Crystal  Symmetry  Case  Theory  Remark  Density of states N(E) averaged over approximately EF ± 0.2 eV [states/eV per atom]
YPt2Cu  I4/mmm, No. 139  (100) facet, 10.2 Å film  HSE03  doubtful  0.363
Nb2Ru3Al  P4/mmm, No. 123  -  DFT-PBEsol  -  0.836